Calculated properties

Crystal & Symmetry & System & Functional & Remark & Result \\
\hline
amorphous InGaZnO4 (cooled at 270 K/ps) & - & In atom (bonded to 5 O; 3.42 Å from the defect) at interstitial H (charge -1; as a hydroxyl; nearest metals Ga at 2.2 Å, In at 2.6 Å, In at 2.6 Å, Zn at 2.9 Å and In at 3.4 Å) & r2SCAN meta-GGA & such values missed their lab check, which had only other elements; a learned potential made the glass; it may ionize in a larger cell; metals trap two of the electrons, and in HSE06 such forms are almost never as stable as charge +1 & ¹¹⁵In nuclear quadrupole coupling constant (C_Q) 171 MHz; quadrupolar asymmetry parameter η$_Q$ 0.89 \\
Cu native-oxide surrogate, Cu$_2$O(100) with 5.6 bridging OH per square nanometer & - & reaction CoCp(CO)2 → Co(C5H5)(CO)* + CO (CoCp(CO)2 = dicarbonyl(cyclopentadienyl)cobalt), 1.43 nm² cell, gas at 10 Pa & transition-state theory on rev-vdW-DF2//r²SCAN+rVV10 & not checked against measurements; a structure isn't fully relaxed & Arrhenius desorption energy E$_{des}$ of the gaseous product, T = 250 °C 0.45 eV; log10 of the rate coefficient for desorption of the gaseous product in s⁻¹ at 250 °C 11.1 \\
rhombohedral LaAlO3 & R-3c & interstitial H, in its lowest form at each charge & r2SCAN meta-GGA & rough, as the host's stress is far from linear; not checked against measurements & relaxation volume ΔV$_{rel}$ of the +1 charge state, Fermi energy at the valence band edge 4.1 Å^3; relaxation volume at charge +1, Fermi level at the bottom of the conduction band 3.2 Å^3; sensitivity of the defect formation energy to biaxial tensile strain in the (001) plane, charge state +1, electron chemical potential at the VBM -90 meV/%; lowest slope of formation energy vs. tensile strain among defect orientations, uniaxial stress along [100], charge +1, Fermi level at the valence band maximum -53 meV/%; max. dE_f/dε over orientations (uniaxial stress ∥ [100], tensile ε > 0, q = +1, E$_F$ = E$_{VBM}$) 45 meV/% \\
Ti substituting for Al in a stack of amorphous Al$_2$O$_3$ sandwiched between Mo(110) electrodes, with 6.2 nm⁻² of excess O & - & 2.3 Å from the electrode's outer plane at interface 1, at a site bonded to 5 O, 8.9×10¹³ per cm² & HSE06 hybrid DFT & one site in one model; includes another atom's leaving its site & ΔN$_{Bader}$ of the electrode due to the defect (positive for electrons gained) 0.23; atoms-in-molecules (AIM) net charge on the titanium atom 1.97 e \\